Simulation summary

In3GaN4 [Pc]
functional: r2SCAN meta-GGA
mh* (harmonic average over directions): 0.155 m0